Calculated properties

compound	symmetry	system	theory	result
orthorhombic Cu2ZnSnS2Te2	Fmm2	pressurized to 4 GPa	PBEsol	minimum optical phonon frequency ω_min at the Γ point (imaginary modes negative) 41.56 cm^-1
cubic perovskite BaFeO3	-	pressurized to 1.5 GPa	HSE06	minimum optical phonon frequency ω_min at the Γ point (imaginary modes negative) 154.2 cm^-1
cubic ZrV4W	F-43m	-	r2SCAN	minimum optical phonon frequency ω_min at the Γ point (imaginary modes negative) 148.9 cm^-1
rhombohedral La4Mg3Ga	R-3m	-	r2SCAN	minimum optical phonon frequency ω_min at the Γ point (imaginary modes negative) 60.97 cm^-1
MgZn3S4	P3m1	on the lattice of MgCd3S4	LDA	minimum optical phonon frequency ω_min at the Γ point (imaginary modes negative) 55.95 cm^-1
hexagonal CuYSn	P6_3mc	-	r2SCAN	minimum optical phonon frequency ω_min at the Γ point (imaginary modes negative) 101.2 cm^-1
Hf2TaIr	P4/mmm	-	r2SCAN	minimum optical phonon frequency ω_min at the Γ point (imaginary modes negative) 104.0 cm^-1
Cu4SiGeS6	Cm	on the lattice of Cu4SiGeSe6	r2SCAN	minimum optical phonon frequency ω_min at the Γ point (imaginary modes negative) 23.53 cm^-1
Sc2AsO2	I4/mmm	-	HSE06	minimum optical phonon frequency ω_min at the Γ point (imaginary modes negative) 47.76 cm^-1
orthorhombic calcium peroxide	Cmcm	-	PBEsol	minimum optical phonon frequency ω_min at the Γ point (imaginary modes negative) 27.69 cm^-1
tetragonal HgZnTe2	I-42d	pressurized to 3 GPa	HSE06	minimum optical phonon frequency ω_min at the Γ point (imaginary modes negative) 25.92 cm^-1
orthorhombic HfSiGe2O8	Pmmm	-	PBEsol	minimum optical phonon frequency ω_min at the Γ point (imaginary modes negative) 82.64 cm^-1; mean high-frequency relative permittivity 4.532; orientationally averaged refractive index in the long-wavelength limit 2.129
La2NiZn	Amm2	at 4.5 GPa	HSE06	minimum optical phonon frequency ω_min at the Γ point (imaginary modes negative) 53.38 cm^-1
trigonal AgAsSe	P-3m1	-	PBEsol	minimum optical phonon frequency ω_min at the Γ point (imaginary modes negative) 33.43 cm^-1
orthorhombic GePtS2Se2	Imm2	-	r2SCAN	minimum optical phonon frequency ω_min at the Γ point (imaginary modes negative) 83.45 cm^-1; directionally averaged lattice thermal conductivity κL at 300 K 9.888 W/m-K; isotopically pure lattice thermal conductivity κ_pure at 300 K, averaged over x, y and z 10.09 W/m-K
tetragonal HfTi3Ga4Sb4	I4mm	-	r2SCAN	minimum optical phonon frequency ω_min at the Γ point (imaginary modes negative) 52.57 cm^-1
BaW2O6	C2/m	-	PET-MAD-S 1.6 (machine-learned potential)	minimum optical phonon frequency ω_min at the Γ point (imaginary modes negative) 83.61 cm^-1
rhombohedral HgZn4S4Te	R3m	-	PET-MAD-S 1.6 (machine-learned potential)	minimum optical phonon frequency ω_min at the Γ point (imaginary modes negative) 26.58 cm^-1
cubic MgZr3As	Pm-3m	-	MACE-MPA-0 (machine-learned potential)	minimum optical phonon frequency ω_min at the Γ point (imaginary modes negative) -84.28 cm^-1
hexagonal NaMgAt3	P6_3/mmc	pressurized to 3 GPa	r2SCAN	minimum optical phonon frequency ω_min at the Γ point (imaginary modes negative) -67.81 cm^-1; mean high-frequency relative permittivity 4.484; orientationally averaged refractive index in the long-wavelength limit 2.118
tetragonal Pt4Cu	I4/m	-	EAM (force field)	minimum optical phonon frequency ω_min at the Γ point (imaginary modes negative) 93.55 cm^-1
orthorhombic Rh2CuZn3	Cmmm	lattice fixed to that of Rh2AgZn3	r2SCAN	minimum optical phonon frequency ω_min at the Γ point (imaginary modes negative) 63.87 cm^-1
SnSi4	I-4m2	on the lattice of GeSi4	PET-OMat-S (machine-learned potential)	minimum optical phonon frequency ω_min at the Γ point (imaginary modes negative) 52.64 cm^-1
cubic BaPt4Cd	F-43m	lattice fixed to that of BaPt4In	PBEsol	minimum optical phonon frequency ω_min at the Γ point (imaginary modes negative) 62.70 cm^-1
orthorhombic Zr2NiP	Amm2	-	PET-OMat-S (machine-learned potential)	minimum optical phonon frequency ω_min at the Γ point (imaginary modes negative) 138.8 cm^-1
trigonal Hf2Ti2CN3	P3m1	-	PBEsol	minimum optical phonon frequency ω_min at the Γ point (imaginary modes negative) 94.07 cm^-1; ρph(300 K) in the ab plane 39.69 μΩ-cm; 300 K lattice-scattering resistivity along c 15.25 μΩ-cm; e-ph coupling constant 0.493; electronic MFP λe (T = 300 K) 5.822 nm
monoclinic BaCaPd	P2_1/m	lattice fixed to that of BaCaNi	PBEsol	minimum optical phonon frequency ω_min at the Γ point (imaginary modes negative) 61.89 cm^-1
tetragonal MnAu4	I4/m	-	MACE-MPA-0 (machine-learned potential)	minimum optical phonon frequency ω_min at the Γ point (imaginary modes negative) 55.08 cm^-1
monoclinic HfTiSe4	P2/m	under biaxial strain of +1% in the (100) plane	r2SCAN+D3(BJ)	minimum optical phonon frequency ω_min at the Γ point (imaginary modes negative) -42.13 cm^-1
orthorhombic In3AlSbAs3	Amm2	-	PET-OMat-S (machine-learned potential)	minimum optical phonon frequency ω_min at the Γ point (imaginary modes negative) 38.01 cm^-1
monoclinic CaAsH	P2_1/m	-	PET-OMat-S (machine-learned potential)	minimum optical phonon frequency ω_min at the Γ point (imaginary modes negative) 69.19 cm^-1
orthorhombic W2IrNi	Pmm2	-	PBEsol	minimum optical phonon frequency ω_min at the Γ point (imaginary modes negative) 94.50 cm^-1